crystal & symmetry & case & theory & remark & result \\
\hline
Ca4Pd4Si3 & C2/c & r2SCAN structure, axes b < c < a & PBEsol + Boltzmann transport with a constant mean free path & not checked against measurements & three-axis average of the transverse orbital MR at a field-mean free path product of 100 T nm 5.4 %; three-axis average of the transverse orbital MR at a field-mean free path product of 1000 T nm 120 %; longitudinal orbital MR (three-axis average, field × mean free path = 100 T nm) 3.1 %; longitudinal orbital MR (three-axis average, field × mean free path = 1000 T nm) 49 % \\
CH2CH(ads) → CH2C(ads) + H(ads) on NiAl(110) with mixed Al/Ni termination & - & - & harmonic transition-state theory on rev-vdW-DF2 & this method missed its lab check on barriers & log₁₀ of the forward rate constant kf (s⁻¹) at 200 °C 8.8; log₁₀ of the forward rate constant kf (s⁻¹) at 300 °C 9.6; log₁₀ of the forward rate constant kf (s⁻¹) at 400 °C 10.2; log₁₀(k_−1/s⁻¹), reverse step, per site with θ = 1 for each reacting adsorbate, T = 300 °C 8.0 \\
amorphous In-Ga-Zn oxide (In:Ga:Zn = 2:2:1) & - & O atom (bonded to 3 In and 1 Ga at 1.96 to 2.31 Å), defect-free, quenched sample 1 & DFT-r2SCAN & such values missed their lab check; a learned potential made the glass & ¹⁷O quadrupolar coupling constant C_Q -2.16 MHz; electric field gradient asymmetry parameter 0.62 \\
bare W(110) & - & HfI4 adsorbed on a full inhibitor layer of ethanol (bound by EtOH → C2H5O* + ½ H2; 6.7 per nm²), 1.48 nm² cell & transition-state theory on optB88-vdW//r2SCAN+rVV10 & not checked against measurements; with estimated vibrations & activation energy of non-dissociative desorption at 250 °C (Arrhenius) 0.64 eV; decadic logarithm of the molecular desorption rate constant in s⁻¹ at 150 °C 10.1; decadic logarithm of the molecular desorption rate constant in s⁻¹ at 250 °C 11.6; decadic logarithm of the molecular desorption rate constant in s⁻¹ at 350 °C 12.6 \\
wurtzite AlN co-doped with Zn (25% of cation sites) and Zr (25% of cation sites) & - & unstressed, disorder represented by a single Al24Zn12Zr12N48 quasirandom cell & DFT-PBEsol & - & ε⊥^S (static, E ⊥ c) 11.79; clamped static relative permittivity along the c axis 19.66 \\
borophosphosilicate glass (Si28B6P4O75, B:P:Si = 3:2:14) & - & reaction B-O + NH3 → B-NH2 + H-O of one molecule with one B-O bond, single site picked for low TS energy, d(B–O) = 1.38 Å, attacked B coordination 3 O, leaving O coordination 1 B + 1 P, ∠B–O–P = 140° & transition-state theory on r2SCAN+rVV10 & not checked against measurements; the glass is a bond-switching model; other bonds change too; may be several orders of magnitude too high; no tunnelling or back reaction & log₁₀ k (k in s⁻¹, from the reactant complex, 25 °C) -4.0; log10 of the number of reactions per bond per second at 25 °C when equilibrated with the gas at 1 bar -4.0 \\
AlH2Cl adsorbed on the Al/Co termination of CoAl(110) & - & - & RPBE//rev-vdW-DF2 & the same calculation in rev-vdW-DF2 missed its lab check on binding energies & harmonic Gibbs free energy of adsorption at 10 Pa and 200 °C -1.77 eV; harmonic Gibbs free energy of adsorption at 10 Pa and 300 °C -1.53 eV; harmonic Gibbs free energy of adsorption at 10 Pa and 400 °C -1.29 eV \\
reaction SiOC(CH3)(CHC(CH3)(O))* → acac* + Si* on Ni/Si-terminated NiSi(010) (axes b < a < c) & - & acac: acetylacetonate & harmonic transition-state theory on rev-vdW-DF2 & this method missed its lab check on barriers & log₁₀ of the forward rate constant kf (s⁻¹) at 200 °C 3.6; log₁₀ of the forward rate constant kf (s⁻¹) at 300 °C 5.3; log₁₀ of the forward rate constant kf (s⁻¹) at 400 °C 6.4; log₁₀(k_−1/s⁻¹), reverse step, per site with θ = 1 for each reacting adsorbate, T = 300 °C 1.3 \\